| crystal | space group | case | method | remark | substitutional energy [eV] |
|---|---|---|---|---|---|
| CaAg6Ga4 | P-6m2 | Pt substituting for Ag (10-fold site), 1 in 18 | PET-OMAD-S (machine-learned potential) | - | -1.1 |
| chalcopyrite ZnSnSb<sub>2</sub> | - | Re substitutional on Zn, 1 out of 8 | HSE06 hybrid DFT | doubtful: it includes the strain energy of another functional's geometry | 3.4 |
| Ti<sub>5</sub>Ta<sub>3</sub>C<sub>4</sub> | No. 8 | N substitutional on C (next to 2 Ta and 4 Ti), 1 out of 8 | r2SCAN+SOC | doubtful: it includes the strain energy of another functional's geometry | -1.5 |
| WGeSi | Fmm2 | As substituting for Si (site 2 of 3), 1 in 12 | DFT-LDA | doubtful: it includes the strain energy of another functional's geometry | 0.9 |
| InGa<sub>2</sub>AlP<sub>4</sub> | No. 6 | Hg substitutional on In, 1 out of 4 | r2SCAN+SOC | - | 1.7 |
| AgGaSe<sub>2</sub> | No. 115 | Al substitutional on Ga, 1 out of 8 | mBEEF | doubtful: it includes the strain energy of another functional's geometry | -0.9 |
| In<sub>6</sub>P<sub>5</sub>As | No. 115 | Sb substitutional on P (site 2 of 3), 1 out of 10 | MACE-MPA-0 (machine-learned potential) | - | 0.4 |
| Rb<sub>2</sub>Mg<sub>3</sub>GeP<sub>4</sub> | No. 21 | C substitutional on P, 1 out of 16 | SevenNet-0 (machine-learned potential) | - | 3.2 |